Calculated properties

Compound  Symmetry  Method  Bandwidth of hyperbolic dispersion [eV]  Average interband contribution to Im(ε) in the 800–2500 nm range
tetragonal BaRuInP  P4/nmm  r2SCAN+rVV10  0.28  23
tetragonal La2Ag  I4/mcm  r²SCAN  0.00  59
hexagonal Y3Mg3RhZn2  P-62m  r²SCAN  0.00  34
rhombohedral Zn3Al2  R-3m  r²SCAN  0.00  68
orthorhombic La3ScSe4  Cmmm  r2SCAN+rVV10  0.00  5.3
hexagonal Mg3Pt2Sn2  P6_3/mmc  r²SCAN  0.00  34
orthorhombic Mg6Rh5Sn  Immm  r²SCAN  0.00  44
rhombohedral Li4Cd2Sn  R-3m  r²SCAN  0.00  26